{"compound": "a-Si3N4 with 4.3 NH2/nm² and 4.3 NH/nm²", "system": "H2O adsorbed on a full inhibitor layer of hexafluoroacetylacetone (enol) (bound by Hhfac + NH2* → C5HO2F6* + NH3; 1.7 per nm²), 1.16 nm² periodic slab, gas held at 10 Pa", "method": "transition-state theory on r²SCAN+rVV10", "remark": "this method missed its lab check on layers' densities and losses; one patch of a glass that a learned potential made; the slab has a lower form", "log10 θeq of the intact molecule at 250 °C, neglecting reactions": -7.9}
{"compound": "Si(100)-(2×1), with one H on each dimer atom", "system": "MoOF4 adsorbed, 1.18 nm² cell, gas at 10 Pa", "method": "transition-state theory on rev-vdW-DF2//r²SCAN+rVV10", "remark": "not checked against measurements; an electron probably moves on adsorption", "log10 θeq of the intact molecule at 250 °C, neglecting reactions": -9.1}
{"compound": "amorphous SiO2 surface with an OH density of 4.1 nm⁻²", "system": "(2,4-dimethylpentadienyl)(ethylcyclopentadienyl)ruthenium adsorbed on a full inhibitor layer of acetic acid (bound by AcOH + OH* → C2H3O2* + H2O; 3.4 per nm²), less one molecule per cell,, 1.45 nm² periodic slab, gas held at 10 Pa", "method": "transition-state theory on r²SCAN+rVV10", "remark": "not checked against measurements; one patch of a glass that a learned potential made; the slab has a lower form; with estimated vibrations", "log10 θeq of the intact molecule at 250 °C, neglecting reactions": -8.4}
{"compound": "bare Ru(0001)", "system": "iodoethane adsorbed, 1.01 nm² cell, gas at 10 Pa", "method": "transition-state theory on optB88-vdW//r²SCAN+rVV10", "remark": "not checked against measurements", "log10 θeq of the intact molecule at 250 °C, neglecting reactions": -0.1}
{"compound": "clean (110) facet of W", "system": "MoCl5 adsorbed on a full inhibitor layer of ethanol (bound by EtOH → C2H5O* + ½ H2; 6.7 per nm²), 1.48 nm² periodic slab, gas held at 10 Pa", "method": "transition-state theory on optB88-vdW//r²SCAN+rVV10", "remark": "not checked against measurements; each molecule is taken to wait as the bound ion; the adsorbed precursor is ionized, so this holds only at about one per cell; with estimated vibrations", "log10 θeq of the intact molecule at 400 °C, neglecting reactions": -0.1}
{"compound": "clean (111) facet of Cu", "system": "bis(ethylcyclopentadienyl)ruthenium adsorbed on a full inhibitor layer of pyridine (bound by pyridine → C5H4N* + ½ H2; 4.7 per nm²), less one molecule per cell,, 1.48 nm² periodic slab, gas held at 10 Pa", "method": "transition-state theory on r²SCAN+rVV10", "remark": "not checked against measurements; with estimated vibrations", "log10 θeq of the intact molecule at 250 °C, neglecting reactions": -6.5}
{"compound": "clean (110) facet of Mo", "system": "TiCl4 adsorbed, 1.12 nm² periodic slab, gas held at 10 Pa", "method": "transition-state theory on optB88-vdW//r²SCAN+rVV10", "remark": "not checked against measurements; the adsorbed molecule has a nearly broken bond", "log10 θeq of the intact molecule at 250 °C, neglecting reactions": 0.0}
{"compound": "amorphous Al2O3 surface with an OH density of 7.2 nm⁻²", "system": "tetrakis(dimethylamido)hafnium adsorbed on a full inhibitor layer of (dimethylamino)trimethylsilane (bound by SiMe3(NMe2) + H* → SiC3H9* + C2H7N; 2.7 per nm²), less one molecule per cell,, 1.11 nm² periodic slab, gas held at 10 Pa", "method": "transition-state theory on optB88-vdW//r²SCAN+rVV10", "remark": "not checked against measurements; one patch of a glass that a learned potential made; the slab has a lower form; with estimated vibrations", "log10 θeq of the intact molecule at 250 °C, neglecting reactions": -2.8}
{"compound": "clean TiN (100) facet", "system": "bis(cyclopentadienyl)ruthenium adsorbed on a full inhibitor layer of acetylacetone (enol) (bound by Hacac → C5H7O2* + ½ H2; 3.4 per nm²), 1.78 nm² periodic slab, gas held at 10 Pa", "method": "transition-state theory on rev-vdW-DF2//r²SCAN+rVV10", "remark": "not checked against measurements; with estimated vibrations", "log10 θeq of the intact molecule at 250 °C, neglecting reactions": -8.3}
{"compound": "OH-terminated wz-CoO(0001), 5.7 bridge-bonded OH per nm², a model for cobalt's native oxide", "system": "acetic acid adsorbed, 1.40 nm² periodic slab, gas held at 10 Pa", "method": "transition-state theory on optB88-vdW//r²SCAN+rVV10", "remark": "not checked against measurements; this method nearly closes the oxide's gap", "log10 θeq of the intact molecule at 250 °C, neglecting reactions": -6.0}
{"compound": "amorphous HfO2 with a surface F density of 6.7 nm⁻²", "system": "RuO4 adsorbed, 1.19 nm² periodic slab, gas held at 10 Pa", "method": "transition-state theory on r²SCAN+rVV10", "remark": "not checked against measurements; one patch of a glass that a learned potential made; the slab has a lower form", "log10 θeq of the intact molecule at 250 °C, neglecting reactions": -2.5}
{"compound": "hydroxylated monoclinic ZrO2(-111), with 4.5 bridging OH per nm², carrying the product of O-H* + RuO4 → O-RuO3(OH)*", "system": "H2 adsorbed, 1.33 nm² periodic slab, gas held at 10 Pa", "method": "transition-state theory on rev-vdW-DF2//r²SCAN+rVV10", "remark": "not checked against measurements", "log10 θeq of the intact molecule at 250 °C, neglecting reactions": -8.5}
{"compound": "amorphous Ta2O5 with 4.7 OH per nm²", "system": "trimethoxy(propyl)silane adsorbed, 1.27 nm² cell, gas at 10 Pa", "method": "transition-state theory on optB88-vdW//r²SCAN+rVV10", "remark": "not checked against measurements; one patch of a glass that a learned potential made; the slab has a lower form", "log10 θeq of the intact molecule at 250 °C, neglecting reactions": -2.0}
{"compound": "Cu2O(100) with 5.6 bridging OH per nm² (a model of copper's native oxide), carrying the product of O-H* + MoCl5 → O-MoCl4* + HCl", "system": "H2 adsorbed, 1.43 nm² periodic slab, gas held at 10 Pa", "method": "transition-state theory on r²SCAN+rVV10", "remark": "not checked against measurements", "log10 θeq of the intact molecule at 250 °C, neglecting reactions": -8.7}
{"compound": "amorphous TiO2 surface with an OH density of 4.1 nm⁻²", "system": "tetrakis(dimethylamido)hafnium adsorbed on a full inhibitor layer of butanethiol (bound by BuSH + OH* → C4H9S* + H2O; 2.7 per nm²), less one molecule per cell,, 1.46 nm² periodic slab, gas held at 10 Pa", "method": "transition-state theory on rev-vdW-DF2//r²SCAN+rVV10", "remark": "not checked against measurements; one patch of a glass that a learned potential made; with estimated vibrations", "log10 θeq of the intact molecule at 250 °C, neglecting reactions": -3.7}
{"compound": "chlorine-passivated Si0.5Ge0.5(100)-(2×1) surface with a single Cl on every dimer atom", "system": "SiH4 adsorbed, 1.22 nm² periodic slab, gas held at 10 Pa", "method": "transition-state theory on r²SCAN+rVV10", "remark": "not checked against measurements; one random arrangement of the alloy", "log10 θeq of the intact molecule at 250 °C, neglecting reactions": -8.2}
{"compound": "clean (111) facet of Pt", "system": "tricarbonyl(trimethylenemethane)ruthenium adsorbed on a full inhibitor layer of ethanol (bound by EtOH → C2H5O* + ½ H2; 4.2 per nm²), 1.67 nm² periodic slab, gas held at 10 Pa", "method": "transition-state theory on rev-vdW-DF2//r²SCAN+rVV10", "remark": "not checked against measurements; the reference layer relaxed to a lower form; with estimated vibrations", "log10 θeq of the intact molecule at 250 °C, neglecting reactions": -10.8}
{"compound": "native oxide of tungsten, modeled as amorphous WO3 with 4.1 OH per nm²", "system": "bis(ethylcyclopentadienyl)ruthenium adsorbed on a full inhibitor layer of bis(dimethylamino)dimethylsilane (bound by SiMe2(NMe2)2 + 2 H* → SiC4H13N* + C2H7N; 2.0 per nm²), 1.46 nm² periodic slab, gas held at 10 Pa", "method": "transition-state theory on optB88-vdW//r²SCAN+rVV10", "remark": "not checked against measurements; one patch of a glass that a learned potential made; with estimated vibrations", "log10 θeq of the intact molecule at 250 °C, neglecting reactions": -5.1}